First-principles data

In-Ga-Zn oxide (amorphous, 1:1:2 metal atomic ratio), O atom (bonded to 4 Zn at 1.95 to 2.07 Å), pristine, quenched model 6 by r²SCAN (remark: such values missed their lab check; a learned potential made the glass) → ¹⁷O quadrupole coupling C_Q (eQV_zz/h) -2.67 MHz, EFG tensor asymmetry 0.21
monoclinic HfO2 [P21/c], O vacancy adjacent to Si incorporated on the Hf sublattice, charge +2, on the O site with 3 Hf at 2.04 to 2.14 Å and the O site with 4 Hf at 2.14 to 2.25 Å, atom: Si with 4 O at 1.67 to 1.70 Å, part of the defect by HSE06 ΔSCF on r2SCAN geometries (remark: such values missed their lab check; the frozen core may make Si's shifts 10 to 20% too large) → Si 2p core-level binding energy shift relative to substitutional Si on the Hf site in charge state 0 0.29 eV
gas-phase dissociative ionization e⁻ + ZrCl3(NEtMe) → ZrCl2(NEtMe) + Cl⁺ + 2 e⁻ by B2GP-PLYP-D3(BJ)//ωB97X-D3(BJ) (remark: not checked against measurements) → thermochemical threshold at 0 K 17.98 eV
wurtzite AlN with B on 12.5% of the cation sites, stress-free, one quasi-random Al42B6N48 cell by r2SCAN+rVV10 (remark: not checked against measurements) → lattice parameter a 3.039 Å, lattice parameter c 4.877 Å
aqueous conversion of [Zr(H3SiO4)(OH)4(H2O)]⁻ (distorted octahedral, singlet, ligand bound by 1 O, protonated at O ×3) to [Zr(H3SiO4)(OH)4]⁻ (trigonal bipyramidal, singlet, ligand bound by 1 O, protonated at O ×3), balanced by liquid water; ligand, in any protonation state: silicate by ωB97M-V/SMD//B3LYP-D4 with no outer waters (remark: not checked against measurements) → standard Gibbs free energy change at 25 °C 4.9 kJ mol⁻¹
Al3Ta [I4/mmm], Al vacancy, 2b sublattice of Al, Strukturbericht D0_22 by r2SCAN + dilute-defect thermodynamics (remark: not checked against measurements) → effective defect formation energy in the stoichiometric compound at low temperature 1.59 eV
indium-doped HfO2 in the polar Pca2_1 phase, In on 12.5% of cation sites with compensating V_O on 3.12% of O sites, σ = 0, Hf28In4O62 SQS (one configuration), homogeneous P reversal through Pbcm, O anions traversing the metal planes by HSE06 on r2SCAN+rVV10 geometries (remark: not checked against measurements) → barrier height for polarization switching 179.5 meV per formula unit
clean molybdenum (110) surface, reaction SiMe(NMe2)3 → C7H20N3Si* + H* (by C-H scission; SiMe(NMe2)3 = tris(dimethylamino)(methyl)silane), cell footprint 1.12 nm², gas pressure set to 10 Pa by transition-state theory on optB88-vdW//r2SCAN+rVV10 (remark: r2SCAN+rVV10 missed its lab check on sticking probabilities; with estimated vibrations) → log10(k/s⁻¹) from the adsorbed state at 250 °C 9.7
the reaction RuO(chd)* → Ru(chd)* + O* on Ru(10-11), chd: 1,3-cyclohexadiene by harmonic transition-state theory on RPBE//rev-vdW-DF2 → log10 k_f(200 °C) in s⁻¹ 11.8, log10 k_f(300 °C) in s⁻¹ 12.1, log10 k_f(400 °C) in s⁻¹ 12.3, log10 k_b (s⁻¹ per site, unit coverages) at 300 °C 9.3
interstitial B at the Σ5 (310)[001] symmetric tilt grain boundary in L12 Al3Sc, one solute atom per 1.06 nm² by r²SCAN (remark: not checked against measurements) → energy of the solute at its most stable segregation site minus that at an interstitial site in bulk Al3Sc -1.05 eV
polar orthorhombic (Pca21) HfO2 with Al on 12.5% of the cation sites and Ta on 12.5% of the cation sites, stress-free, one quasi-random Hf24Al4Ta4O64 cell, lowest unconstrained path found for polarization reversal in 32 formula units by HSE06 on r2SCAN+rVV10 geometries → calculated band-gap energy (at the transition state) 5.57 eV
low-density non-crystalline InGaZnO4 (mass density 5.53 g/cm³), Ga atom (bonded to 4 O; 3.30 Å from the defect) at an O vacancy (charge +2; the missing O was bonded to 2 In, 1 Ga and 1 Zn; nearest metals Zn at 2.2 Å, In at 2.5 Å, In at 2.6 Å, Ga at 3.0 Å and Ga at 3.3 Å) by r²SCAN (remark: not checked against measurements; a learned potential made the glass; includes a lasting rearrangement of the glass; without the cell's charged background, about 0.2 eV higher per unit of positive charge; with the core hole its sign may differ) → initial-state contribution to the Ga 1s binding energy shift from the average over Ga atoms in the defect-free film 0.32 eV, ΔE_B(Ga 1s, initial state) with respect to the same site in the defect-free cell -0.01 eV
non-crystalline SiO2 with 4.1 surface OH groups per square nanometer, reaction O-H* + MoCl5 → O-MoCl4* + HCl at a full inhibitor layer of trimethoxy(phenyl)silane (bound by SiPh(OMe)3 + H* → SiC8H11O2* + CH4O; 2.1 per nm²), in-plane cell area 1.45 nm² by HSE06-D3(BJ)//r2SCAN+rVV10 (remark: not checked against measurements; an unconfirmed saddle; one patch of a glass that a learned potential made; the slab has a lower form) → apparent activation energy relative to the separated reactants 0.14 eV, barrier height measured from the adsorbed state 0.95 eV, shift of the transition-state energy by the inhibitor, inhibited less uninhibited surface, each at its best site 0.65 eV
clean RuAl(110), Si atom (in ClSi; bonded to Cl, and to 2 Ru and Al of the surface) of reacted SiCl2 (split into ClSi (on Al and Ru) and Cl (on Al and Ru)), adsorbed at an areal density of 1.00/nm² by r2SCAN on r2SCAN+rVV10 geometries (remark: other products may be lower) → Bader charge on Si in the ground state 1.08 e, final-state partial charge on Si from Bader analysis, including the charge of the core hole 0.13 e, gain in QTAIM electron population of the adsorbate due to the core hole (exaggerates the charge transfer) 1.72
reaction Si(OH)3-SiH2OH + OH⁻ (Si-Si cleavage, aqueous, Si cluster model), associative pathway, 3 additional explicit waters, etchant concentration 1 mol/L by LC-ωPBE-D3(BJ)/SMD//B3LYP-D4 (remark: this method missed its lab check) → activation free energy at 25 °C (largest rise from the reactants or any earlier minimum) 54.5 kJ mol⁻¹, per-bond log10 TST rate (rate in s⁻¹) for 1 M etchant at T = 25 °C 3.2
the gas-phase dissociative ionization e⁻ + SOCl2 → SCl2 + O⁺ + 2 e⁻ by ωB97M-V//ωB97X-D3(BJ) (remark: not checked against measurements) → thermochemical threshold at 0 K 18.10 eV